Calculated properties

* MgCdZn4S2Se4 (space group P1): GGA-PBEsol electron effective mass 0.12 m_e
* MgO: SevenNet-l3i5 (machine-learned potential) bulk modulus 134 GPa [experiment: bulk modulus = 160 GPa (periclase, single crystal, 298 K, adiabatic)]
* As$_{2}$S$_{2}$Se (space group R3m, No. 160), biaxial ε$_{∥}$ = +0.5%, (0001) plane: DD-RSH-CAM theoretical band gap 0.93 eV [experiment: unstrained As2S2Se (amorphous): optical gap = 1.79 eV (298 K, glass; edge at 15% transmission, 0.178 cm thick (absorption about 8 cm-1), optical transmission)]
* Au$_{2}$Mn (space group I4/mmm, No. 139): LDA volume 15.5 Å³/atom
* β-Zn$_{2}$P$_{2}$O$_{7}$: HSE onset of strong absorption (10 per μm) 8.049 eV, reflectance at 589 nm 6.262 %, refractive index at 589 nm 1.667, extinction coefficient at 589 nm 0.000, refractive index at 193 nm 1.841, extinction coefficient at 193 nm 0.000
* InGa6Sb3As4 (space group R3m): r²SCAN density 5.420 g/cm³, mean distance to the nearest neighbour 2.533 Å, lattice constant a 4.195 Å, lattice constant c 72.28 Å, mean distance from the Sb site to its 4 nearest neighbours 2.645 Å
* V$_{2}$CrCo$_{9}$ (space group P4/mmm, No. 123): r²SCAN bulk modulus 282 GPa
* Rn (space group Im$\bar{3}$m, No. 229), at 1.5 GPa: B1WC theoretical smallest direct gap 5.718 eV
* Pd$_{2}$AuTl (space group P4$_{2}$/mmc, No. 131): r²SCAN volume 17.4 Å³/atom
* ordered Ga$_{0.6}$Al$_{0.4}$P$_{0.8}$As$_{0.2}$ (space group R3m, No. 160), biaxial ε$_{∥}$ = +1%, (0001) plane: TPSS volume 21.5 Å³/atom
* 1T-NbSe2 (space group P-3m1): r2SCAN+D3(BJ) bulk modulus 43 GPa [experiment: NbSe2 (P63/mmc): bulk modulus = 41 GPa]
* Sr$_{2}$LiAuIn$_{4}$ (space group Amm2, No. 38): HISS density of states within about 0.2 eV of the Fermi level 0.308 states/eV per atom